First-principles data

rev-vdW-DF2 gives NH3 adsorbed on Ir(211) with an F precoverage of 12.8 nm⁻² (supercell area of 1.09 nm²) (remark: this method missed its lab check on clean surfaces; the layer rearranges into a higher form than its reference, and a lower one may exist) an E_ads (negative if bound) of -2.25 eV and an E_ads − E_ads(clean surface), positive if weaker of -0.79 eV.